Compound	System	Theory	Remark	Result
OH-terminated m-HfO₂(1̄11) (terminal OH: 2.3 nm⁻², bridging OH: 2.3 nm⁻²)	C atom (bonded to 2 H, C and Ga; one of 2 alike) of intact adsorbed GaEt3, at a coverage of 0.76/nm²	PBEsol ΔSCF on r2SCAN+rVV10 geometries	its lab check passed, but had no case like this	E_B(C 1s) (adsorbate-free surface E_vac = 0, calibrated to one experimental line) 288.38 eV
bare monoclinic ZrO2(-111)	C atom (bonded to 3 H and N, and to Zr of the surface) of intact adsorbed HfCp(NMe2)3, coverage 0.75 per nm²	PBEsol ΔSCF on r2SCAN+rVV10 geometries	its lab check passed, but had no case like this	E_B(C 1s) (adsorbate-free surface E_vac = 0, calibrated to one experimental line) 290.66 eV
AlN(101̄0) with one NH₂ adsorbed at each top-layer Al site and one H at each top-layer N site	C atom (in C9H24HfN3; bonded to 3 H and C; one of 3 alike) of the adsorbed product of the step N-H* + Hf(NEtMe)4 → N-Hf(NEtMe)3* + HNEtMe, at a coverage of 1.08/nm²	HSE06 ΔSCF on r2SCAN+rVV10 geometries	its lab check passed, but had no case like this; the product may have lower forms	E_B(C 1s) (adsorbate-free surface E_vac = 0, calibrated to one experimental line) 288.59 eV
clean (101̄0) surface of GaN	C atom (in CH3; bonded to 3 H, and to Ga of the surface) of reacted InMe3 (split into CH3In (on Ga and N), CH3 (on N) and CH3 (on Ga)), at a coverage of 1.01/nm²	PBEsol ΔSCF on r2SCAN+rVV10 geometries	its lab check passed, but had no case like this; other products may be lower	E_B(C 1s) (adsorbate-free surface E_vac = 0, calibrated to one experimental line) 288.37 eV
am-Al₂O₃ with a surface OH concentration of 7.2 per nm²	C atom (bonded to 3 H and B; C-B 1.61 Å) of intact adsorbed BMe3, at a coverage of 0.90/nm²	PBEsol ΔSCF on r2SCAN+rVV10 geometries	its lab check passed, but had no case like this; one small patch, and a learned potential made the glass; the surface is metastable, as it has a lower form	E_B(C 1s) (adsorbate-free surface E_vac = 0, calibrated to one experimental line) 288.16 eV
bare CoSi2(111), ending in a Si-Co-Si trilayer	C atom (in C3H5O; bonded to O and C, and to Co of the surface) of reacted EtCOOH (split into C3H5O (on Co and Si) and OH (on Si)), coverage 0.91 per nm²	PBEsol ΔSCF on r2SCAN+rVV10 geometries	its lab check passed, but had no case like this; other products may be lower	BE(C 1s) relative to the Fermi edge with single-line experimental calibration 285.19 eV
bare Mo(110)	C atom (bonded to 3 H and C) of intact adsorbed HexSH, coverage 0.89 per nm²	PBEsol ΔSCF on r2SCAN+rVV10 geometries	its lab check passed, but had no case like this; at best metastable, as a reacted form is lower; the hole is probably overscreened in this small cell	BE(C 1s) relative to the Fermi edge with single-line experimental calibration 284.91 eV
bare, unpassivated amorphous InGaZnO₄	C atom (in C2H5; bonded to 2 H and C, and to In of the surface) of reacted ZnEt2 (split into C2H5Zn (on O) and C2H5 (on In)), at a coverage of 0.86/nm²	r2SCAN ΔSCF on r2SCAN+rVV10 geometries	its lab check passed, but had no case like this; one small patch, and a learned potential made the glass; other products may be lower	E_B(C 1s) (adsorbate-free surface E_vac = 0, calibrated to one experimental line) 289.81 eV